Computed values

With r²SCAN, we obtain for Hf<sub>3</sub>ZrO<sub>8</sub> (C2/m, monoclinic) a volume of 13 Å³ per atom.
With PBEsol, we obtain for Hg<sub>2</sub>SSe (I-42d, tetragonal) a lowest optical phonon at the zone centre (negative if imaginary) of 20.28 cm⁻¹.
With r²SCAN, we obtain for pyrochlore Cd<sub>2</sub>Sb<sub>2</sub>O<sub>7</sub> (remark: without LO-TO splitting) a highest zone-center phonon of 831 cm⁻¹.
Calculations on HfZrB<sub>4</sub> (P6/mmm, hexagonal) with PBEsol yield an elastic constant C33 of 463.5 GPa, an elastic constant C44 of 270.4 GPa, a Drude plasma energy (mean over directions) of 4.513 eV, a Drude plasma energy (in the basal plane) of 4.657 eV, a Drude plasma energy (along c) of 4.210 eV and a resistivity times mean free path, ρλ (mean over directions) of 22.66 10⁻¹⁶ Ω m².
With HSE06, we obtain for LiCu2BiS4 (I-42m) (+1.5% biaxial strain in the (001) plane) (remark: without LO-TO splitting) a highest zone-center phonon of 358 cm⁻¹.
Calculations on Sr<sub>2</sub>IrRuFe<sub>2</sub>Si<sub>4</sub> (C222, orthorhombic) with HSE06 (remark: doubtful) yield a largest spin moment on one atom of 2.471 μB.
Calculations on Ta<sub>2</sub>MoO<sub>8</sub> (Cmm2, orthorhombic) (keeping the V<sub>2</sub>MoO<sub>8</sub> lattice) with r²SCAN (remark: doubtful: two programs disagree under PBEsol; without LO-TO splitting) yield a highest zone-center phonon of 1086 cm⁻¹.
With PBEsol, we obtain for BaAg<sub>2</sub>GeSi (Fmm2, orthorhombic) a calculated band gap of 0.0 eV.
Calculations on CaBr<sub>2</sub> (Fm-3m, cubic) with PBEsol yield a static dielectric constant of 11.
With PBEsol, we obtain for Ru<sub>5</sub>Ni (P-6m2, hexagonal) (P = 20 GPa) a density of states within about 0.2 eV of the Fermi level of 0.888 states/eV per atom.
With LAK, we obtain for Ti<sub>2</sub>Cu<sub>2</sub>C (R-3m, rhombohedral) (keeping the Ti<sub>2</sub>Au<sub>2</sub>C lattice) a calculated band gap of 0.0 eV.
Calculations on BeAg2TiS4 (I-42m, No. 121) (-3% uniaxial strain parallel to [100]) with PET-OMat-S (machine-learned potential) yield a lowest optical phonon at the zone centre (negative if imaginary) of 48.81 cm⁻¹.
Calculations on Sn<sub>2</sub>In<sub>2</sub>Te<sub>5</sub> (Cm, monoclinic) with r²SCAN yield a calculated band gap of 0.0 eV.
With r²SCAN, we obtain for In<sub>5</sub>As<sub>4</sub>Sb (I-4m2, tetragonal) (+2.4% uniaxial deformation along [001], cell otherwise fixed) a mean distance to the nearest neighbour of 2.694 Å, a shortest distance from Sb to its first shell of neighbours of 2.813 Å and a longest distance from Sb to its first shell of neighbours of 2.813 Å.
Calculations on VRuPt2 (P4/mmm) with PET-OMat-S (machine-learned potential) yield a bulk modulus of 252 GPa.
With PBEsol, we obtain for Cu<sub>2</sub>S (Pn-3m, cubic) a lowest optical phonon at the zone centre (negative if imaginary) of -40.43 cm⁻¹.
With evGW@r2SCAN, we obtain for CdZnTe<sub>2</sub> (Pmm2, orthorhombic) (+2% isotropic strain within the (001) plane) a calculated band gap of 1.8 eV.
Calculations on Mg<sub>2</sub>GaPN<sub>4</sub> (Pmn2<sub>1</sub>, orthorhombic) (+1.6% biaxial (001) strain at constant perpendicular cell length) with r²SCAN yield a mean distance to the nearest neighbour of 1.792 Å, a shortest distance from N to its first shell of neighbours of 1.648 Å and a longest distance from N to its first shell of neighbours of 1.692 Å.
With r²SCAN, we obtain for Zr2Ag2AlGa (P-6m2) a volume of 18 Å³ per atom.
With LDA, we obtain for Mg2Zn2SnSiO8 (C2/m) a calculated band gap of 2.5 eV.
With LDA, we obtain for CaAl<sub>2</sub>C<sub>2</sub> (P-3m1, trigonal) a hole mass (harmonic mean over directions) of 0.486 m_e.
With PBEsol, we obtain for CaRu2Ga3 (P6/mmm) a lowest optical phonon at the zone centre (negative if imaginary) of 90.40 cm⁻¹, a resistivity from phonons at 300 K (in the basal plane) of 89.50 μΩ cm, a resistivity from phonons at 300 K (along c) of 23.32 μΩ cm, an electron-phonon coupling constant λ of 0.433 and an electrons' mean free path at 300 K of 4.713 nm.
With r²SCAN, we obtain for Ca<sub>5</sub>MgLa<sub>4</sub> (P2/m, monoclinic) a transverse speed of sound in a polycrystal of 1.629 km/s and an elastic Debye temperature of 160.6 K.
Calculations on Mg<sub>2</sub>In<sub>2</sub>BrCl<sub>5</sub> (I4/mmm, tetragonal) with PBEsol yield an electron effective mass of 0.36 electron masses.
Calculations on Cd2I3Cl3 (C2) (+2% biaxial strain in the (001) plane) with sX-LDA yield a calculated band gap of 3.0 eV.
Calculations on NbTa<sub>2</sub> (Fd-3m, cubic) with SevenNet-0 (machine-learned potential) yield a Poisson's ratio (Hill average) of 0.407, a longitudinal speed of sound in a polycrystal of 3.929 km/s, a transverse speed of sound in a polycrystal of 1.558 km/s and an elastic Debye temperature of 197.3 K.
With HSE06+D3(BJ), we obtain for gray As a calculated band gap of 0.0 eV. In experiments on As (amorphous), the band gap is 1.18 eV (300 K).
With rMGGAC, we obtain for Ge<sub>2</sub>Sn<sub>5</sub>Si (Cmm2, orthorhombic) (+3% isotropic strain within the (001) plane) a density of states within about 0.2 eV of the Fermi level of 0.059 states/eV per atom.
With PBEsol, we obtain for SiSe2 (I-42d) (+2.4% biaxial strain in the (001) plane) a calculated band gap of 2.3 eV. Measurements on unstrained SiSe2 (phase not stated) find a band gap of 2.4 eV.
With r2SCAN+SOC, we obtain for W2N (Pmmn) a formation energy of -0.2 eV per atom. In the lab, W2N (face centred cubic, Fm-3m) shows a formation enthalpy of -71 kJ/mol.
With r²SCAN, we obtain for ScTi<sub>3</sub>Sb<sub>2</sub>P<sub>2</sub> (P3m1, trigonal) a density of states within about 0.2 eV of the Fermi level of 0.551 states/eV per atom.
Calculations on AlB2N3 (Imm2) (+1% biaxial strain in the (010) plane) with r²SCAN yield a longest distance from N to its first shell of neighbours of 1.656 Å and a strain normal to the (010) plane of -0.392 %.